r2SCAN-D4//ωB97X-D3(BJ) run on bond scission in a free YBr2(NH2) molecule to form YBr2 and NH2 (remark: not checked against measurements) finished: 0 K bond dissociation energy = 4.22 eV
DFT (r2SCAN) run on H_i near the a-SiO2/a-InGaZnO4 interface, 1.9 Å into the amorphous InGaZnO4 from interface 2, bonded to 1 O at charge +1, bonded to 1 O at charge -1, Fermi level at the VBM of amorphous InGaZnO4, against H2 molecules (remark: one site in one model; the H stays a proton, with its electrons on the stack's own atoms; not checked against measurements) finished: ΔH_f (q = 0) = 1.15 eV, ΔH_f (q = -1) = 2.53 eV
r2SCAN-D4//ωB97X-D3(BJ) run on the gas-phase abstraction PtF6 + CH3 → PtF5 + CH3F (remark: the same calculation in ωB97M-V missed its lab check on activation energies; spin-contaminated; part of the path wasn't followed, so the barrier may be higher; strong spin-orbit coupling is left out) finished: transition-state enthalpy at 298 K (relative to the separated reactants, doublet path) = 1.2 kJ/mol
ωB97M-V//ωB97X-D3(BJ) run on gas-phase ion-pair formation e⁻ + GaMe(NH2) → Ga(NH2)⁺ + CH3⁻ + e⁻ (remark: not checked against measurements) finished: E_th (thermochemical, 0 K) = 9.51 eV